First-principles data

α-TeO$_2$; r²SCAN; conduction-band density of states effective mass: 2.67 m_e; minimum directional electron effective mass: 0.99 m_e; electron effective mass in the heaviest direction: 1.33 m_e; energy of the next band above the CBM at the same k-point, relative to the CBM: 1.17 eV; hole DOS mass: 6.85 m_e; minimum eigenvalue of the hole effective-mass tensor: 2.29 m_e
Li$_4$Ge$_5$O$_{12}$ [C2/c, No. 15]; r²SCAN; conduction-band density of states effective mass: 0.39 m_e; minimum directional electron effective mass: 0.36 m_e; electron effective mass in the heaviest direction: 0.44 m_e; energy of the next band above the CBM at the same k-point, relative to the CBM: 1.45 eV; hole DOS mass: 3.92 m_e; minimum eigenvalue of the hole effective-mass tensor: 1.93 m_e
Ba2ThPoO6 [R-3]; r²SCAN; conduction-band density of states effective mass: 2.49 m_e; minimum directional electron effective mass: 0.76 m_e; electron effective mass in the heaviest direction: 1.28 m_e; energy of the next band above the CBM at the same k-point, relative to the CBM: 0.33 eV; hole DOS mass: 1.31 m_e; minimum eigenvalue of the hole effective-mass tensor: 0.63 m_e
NaSnN [P63mc]; r²SCAN; conduction-band density of states effective mass: 0.22 m_e; minimum directional electron effective mass: 0.20 m_e; electron effective mass in the heaviest direction: 0.23 m_e; energy of the next band above the CBM at the same k-point, relative to the CBM: 1.52 eV; hole DOS mass: 6.37 m_e; minimum eigenvalue of the hole effective-mass tensor: 0.55 m_e
BiSbTe$_2$S [R3m, No. 160]; r²SCAN; conduction-band density of states effective mass: 0.12 m_e; lightest-direction m$_e$* (r2SCAN): 0.12 m_e; effective mass m* of electrons along the axis of largest mass from the r²SCAN meta-GGA: 0.16 m_e; energy of the next band above the CBM at the same k-point, relative to the CBM: 0.54 eV; hole DOS mass: 0.14 m_e; minimum eigenvalue of the hole effective-mass tensor: 0.15 m_e
HgAl$_2$O$_4$ [Fd$\bar{3}$m, No. 227]; r2SCAN+rVV10; conduction-band density of states effective mass: 0.26 m_e; minimum directional electron effective mass: 0.27 m_e; electron effective mass in the heaviest direction: 0.27 m_e; energy of the next band above the CBM at the same k-point, relative to the CBM: 3.06 eV; hole DOS mass: 5.42 m_e; minimum eigenvalue of the hole effective-mass tensor: 1.15 m_e
Zn2P2Se6 [R-3]; r²SCAN; conduction-band density of states effective mass: 0.25 m_e; minimum directional electron effective mass: 0.15 m_e; electron effective mass in the heaviest direction: 0.74 m_e; energy of the next band above the CBM at the same k-point, relative to the CBM: 0.77 eV; hole DOS mass: 3.37 m_e; minimum eigenvalue of the hole effective-mass tensor: 0.50 m_e
rhombohedral ZnIn2S4 [R3m]; r2SCAN+rVV10; conduction-band density of states effective mass: 0.17 m_e; minimum directional electron effective mass: 0.17 m_e; electron effective mass in the heaviest direction: 0.20 m_e; energy of the next band above the CBM at the same k-point, relative to the CBM: 1.54 eV; hole DOS mass: 2.39 m_e; minimum eigenvalue of the hole effective-mass tensor: 0.54 m_e
chalcopyrite AgAlSe$_2$; r2SCAN+rVV10; conduction-band density of states effective mass: 0.17 m_e; minimum directional electron effective mass: 0.16 m_e; electron effective mass in the heaviest direction: 0.17 m_e; energy of the next band above the CBM at the same k-point, relative to the CBM: 1.01 eV; hole DOS mass: 1.43 m_e; minimum eigenvalue of the hole effective-mass tensor: 0.84 m_e
K$_2$AgAsCl$_6$ [I4/m, No. 87]; r2SCAN+rVV10; conduction-band density of states effective mass: 1.35 m_e; minimum directional electron effective mass: 0.47 m_e; electron effective mass in the heaviest direction: 0.58 m_e; energy of the next band above the CBM at the same k-point, relative to the CBM: 1.71 eV; hole DOS mass: 1.10 m_e; minimum eigenvalue of the hole effective-mass tensor: 0.43 m_e
GaGeTe$_3$ [R$\bar{3}$, No. 148]; r2SCAN+rVV10; conduction-band density of states effective mass: 0.40 m_e; minimum directional electron effective mass: 0.40 m_e; electron effective mass in the heaviest direction: 0.42 m_e; energy of the next band above the CBM at the same k-point, relative to the CBM: 0.99 eV; hole DOS mass: 2.49 m_e; minimum eigenvalue of the hole effective-mass tensor: 0.29 m_e
BaTeO$_3$ [Pna2$_1$, No. 33]; r²SCAN; conduction-band density of states effective mass: 1.38 m_e; minimum directional electron effective mass: 0.66 m_e; electron effective mass in the heaviest direction: 3.19 m_e; energy of the next band above the CBM at the same k-point, relative to the CBM: 0.06 eV; hole DOS mass: 1.45 m_e; minimum eigenvalue of the hole effective-mass tensor: 1.06 m_e
CuTe2I [P21/c]; r2SCAN+rVV10; conduction-band density of states effective mass: 1.81 m_e; minimum directional electron effective mass: 0.84 m_e; electron effective mass in the heaviest direction: 2.14 m_e; energy of the next band above the CBM at the same k-point, relative to the CBM: 0.11 eV; hole DOS mass: 8.25 m_e; minimum eigenvalue of the hole effective-mass tensor: 2.30 m_e
Hg$_{2}$AgAsBr$_{2}$ [Pna2$_{1}$]; r²SCAN; conduction-band density of states effective mass: 0.19 m_e; minimum directional electron effective mass: 0.17 m_e; electron effective mass in the heaviest direction: 0.25 m_e; energy of the next band above the CBM at the same k-point, relative to the CBM: 1.51 eV; hole DOS mass: 3.50 m_e; minimum eigenvalue of the hole effective-mass tensor: 1.90 m_e
Li2CdGeO4 [I-42m]; r²SCAN; conduction-band density of states effective mass: 0.34 m_e; minimum directional electron effective mass: 0.35 m_e; electron effective mass in the heaviest direction: 0.36 m_e; energy of the next band above the CBM at the same k-point, relative to the CBM: 3.91 eV; hole DOS mass: 6.35 m_e; minimum eigenvalue of the hole effective-mass tensor: 1.79 m_e
YCuTe$_2$ [P6$_3$mc, No. 186]; r2SCAN+rVV10; conduction-band density of states effective mass: 1.66 m_e; minimum directional electron effective mass: 0.47 m_e; electron effective mass in the heaviest direction: 0.91 m_e; energy of the next band above the CBM at the same k-point, relative to the CBM: 0.14 eV; hole DOS mass: 0.86 m_e; minimum eigenvalue of the hole effective-mass tensor: 0.33 m_e
SbSeBr [F$\bar{4}$3m, No. 216]; r2SCAN+rVV10; conduction-band density of states effective mass: 0.99 m_e; minimum directional electron effective mass: 0.38 m_e; electron effective mass in the heaviest direction: 0.38 m_e; energy of the next band above the CBM at the same k-point, relative to the CBM: 1.05 eV; hole DOS mass: 9.021 m_e; minimum eigenvalue of the hole effective-mass tensor: 3.256 m_e
Sr5Mg6Hg4P10 [C2/m]; r²SCAN; conduction-band density of states effective mass: 0.64 m_e; minimum directional electron effective mass: 0.18 m_e; electron effective mass in the heaviest direction: 3.66 m_e; energy of the next band above the CBM at the same k-point, relative to the CBM: 0.39 eV; hole DOS mass: 0.53 m_e; minimum eigenvalue of the hole effective-mass tensor: 0.17 m_e
Tl$_2$CoFeO$_6$ [R3, No. 146]; r2SCAN+U; conduction-band density of states effective mass: 0.21 m_e; minimum interband spacing to the next-higher band over near-edge electron states: 1.47 eV; minimum directional electron effective mass: 0.33 m_e; electron effective mass in the heaviest direction: 0.36 m_e; energy of the next band above the CBM at the same k-point, relative to the CBM: 1.55 eV; hole DOS mass: 3.68 m_e
AlPS4 [P222]; r²SCAN; conduction-band density of states effective mass: 4.20 m_e; lightest-direction m$_e$* (r2SCAN): 1.30 m_e; electron effective mass in the heaviest direction: 4.58 m_e; energy of the next band above the CBM at the same k-point, relative to the CBM: 0.22 eV; hole DOS mass: 1.87 m_e; minimum eigenvalue of the hole effective-mass tensor: 1.17 m_e
proustite Ag$_3$AsS$_3$; r²SCAN; conduction-band density of states effective mass: 1.11 m_e; minimum directional electron effective mass: 0.49 m_e; electron effective mass in the heaviest direction: 0.60 m_e; energy of the next band above the CBM at the same k-point, relative to the CBM: 0.61 eV; hole DOS mass: 0.60 m_e; minimum eigenvalue of the hole effective-mass tensor: 0.46 m_e
AlSiSe3 [R-3]; r2SCAN+rVV10; conduction-band density of states effective mass: 0.20 m_e; minimum directional electron effective mass: 0.16 m_e; electron effective mass in the heaviest direction: 0.38 m_e; energy of the next band above the CBM at the same k-point, relative to the CBM: 1.00 eV; hole DOS mass: 2.84 m_e; minimum eigenvalue of the hole effective-mass tensor: 0.84 m_e
PbHfO$_3$ [Ima2, No. 46]; r²SCAN; conduction-band density of states effective mass: 0.39 m_e; minimum directional electron effective mass: 0.26 m_e; electron effective mass in the heaviest direction: 0.54 m_e; energy of the next band above the CBM at the same k-point, relative to the CBM: 1.22 eV; hole DOS mass: 1.28 m_e; minimum eigenvalue of the hole effective-mass tensor: 0.64 m_e
Pb$_2$OIF [Cmme, No. 67]; r²SCAN; conduction-band density of states effective mass: 0.345 m_e; minimum directional electron effective mass: 0.272 m_e; electron effective mass in the heaviest direction: 0.527 m_e; energy of the next band above the CBM at the same k-point, relative to the CBM: 0.22 eV; hole DOS mass: 5.319 m_e; minimum eigenvalue of the hole effective-mass tensor: 0.89 m_e